Computed values

| crystal | case | theory | remark | calculated mean position of the majority-spin N p level in the band gap with respect to the valence band top [eV] | calculated minimum energy of the majority-spin N p impurity band in the band gap, measured from the valence-band edge [eV] | calculated top of the majority-spin N p level in the gap above the valence band edge [eV] | occupancy f of the majority-spin gap level with N p character [%] | fraction of the majority-spin N p in-gap state localized on N [%] |
|---|---|---|---|---|---|---|---|---|
| cubic diamond (Fd-3m) with 3.12% substitution of C by N (dopant density 5.5×10²¹ cm⁻³) | neutral dopant in a 3m configuration, repeated periodically, cell clamped at the dopant-free r2SCAN lattice, SO coupling ignored | LAK on r2SCAN geometries | not checked against measurements | 2.47 | 2.17 | 2.79 | 100 | 28 |